## ordered HgMnS<sub>0.5</sub>Te<sub>1.5</sub> (Pmmm)
r2SCAN results
net moment: 1.23 μB/atom